## cubic C(110) covered by monoclinic YTaO₄(010)
r²SCAN+rVV10 with HSE06 band edges results
valence band lineup (film measured from the substrate): -2.57 eV
conduction band lineup (film measured from the substrate): -2.24 eV

## Fm-3m LiBr(100) on F-43m SiGe(110)
r²SCAN+rVV10 with HSE06 band edges results
valence band lineup (film measured from the substrate): -3.10 eV
conduction band lineup (film measured from the substrate): 2.02 eV

## monoclinic BaBiO₃(10-1) covered by rock-salt LiI(110)
r²SCAN+rVV10 with HSE06 band edges results
valence band lineup (film measured from the substrate): -0.913 eV
conduction band lineup (film measured from the substrate): 3.46 eV

## zinc-blende ZnTe(110) covered by cubic RbCl(100)
r²SCAN+rVV10 with HSE06 band edges results
valence band lineup (film measured from the substrate): -2.62 eV
conduction band lineup (film measured from the substrate): 1.64 eV

## cubic PbSe(110) covered by zinc-blende ZnTe(110)
r²SCAN+rVV10 with HSE06 band edges results
valence band lineup (film measured from the substrate): -0.0483 eV
conduction band lineup (film measured from the substrate): 1.67 eV

## Pnma YF3(010) on Fd-3m La2Zr2O7(110)
r²SCAN+rVV10 with HSE06 band edges results
valence band lineup (film measured from the substrate): -3.22 eV
conduction band lineup (film measured from the substrate): 1.55 eV

## P2/c NiWO4(010) on P2/c ZnWO4(010), fit 2
r²SCAN+rVV10 with HSE06 band edges results
valence band lineup (film measured from the substrate): 0.700 eV
conduction band lineup (film measured from the substrate): 0.239 eV

## pyrochlore La₂Zr₂O₇(110) covered by cubic KMgF₃(110)
r²SCAN+rVV10 with HSE06 band edges results
valence band lineup (film measured from the substrate): -3.62 eV
conduction band lineup (film measured from the substrate): 0.631 eV